H-terminated Si(110) (one H per surface Si atom), one impact of a neutral 25 eV Ar atom, 0° incidence (along the normal), aimed 0.1 Å from the top Si atom, passing an H 1.2 Å above the top at 0.91 Å and an Si at the top at 0.10 Å, slab temperature 0 K, depths from the uppermost host atom, positive into the slab | r²SCAN molecular dynamics (remark: one trajectory, not a mean) | kinetic energy of the target slab 58.4 fs into the simulation 13.29 eV | kinetic energy of the target slab 92 fs into the simulation 7.01 eV | kinetic energy of the target slab 153.1 fs into the simulation 5.96 eV | kinetic energy of the target slab 189.8 fs into the simulation 8.20 eV | kinetic energy of the target slab 227.1 fs into the simulation 7.10 eV | kinetic energy of the target slab 292.1 fs into the simulation 6.86 eV